Calculated properties

[DFT-PBEsol] tantalum pentoxide (space group Pmmn): E_f = -2.90 eV atom⁻¹; vs experimental value: Ta2O5 (phase not stated): formation enthalpy -489 kcal/mol (298 K)
[PBE+U] V4Fe3CaO12 (space group C2/m): E_f = -2.28 eV atom⁻¹
[DFT-PBEsol] TiZr3Hf2N6 (space group P3m1): E_f = -1.96 eV atom⁻¹
[DFT-PBE] Tm3Nd2Co2In4 (space group Pbam): E_f = -0.40 eV atom⁻¹
[rev-vdW-DF2] Sn2ZnGeO4 (space group Cm): E_f = -1.24 eV atom⁻¹
[PET-MAD-S 1.6+D3(BJ) (machine-learned potential)] Li2TiWF12 (space group R-3m): E_f = -3.20 eV atom⁻¹
[PET-MAD-S 1.6 (machine-learned potential)] YGa2AlN4 (space group Pm): E_f = -1.05 eV atom⁻¹
[DFT-PBEsol] SnTiZr2Te8 (space group P2/m) (remark: doubtful: it includes the strain energy of another functional's geometry): E_f = -0.59 eV atom⁻¹
[DFT (r2SCAN)] SnGeSi2O8 (space group Cmmm): E_f = -2.26 eV atom⁻¹
[MACE-MPA-0 (machine-learned potential)] Cd8Se3Te5 (space group Pm), Pm order with 33% unlike pairs: E_f = -0.53 eV atom⁻¹
[DFT-PBEsol] RuMoSi (space group F-43m): E_f = -0.24 eV atom⁻¹
[rev-vdW-DF2] WPtSe4 (space group P2/m): E_f = -0.20 eV atom⁻¹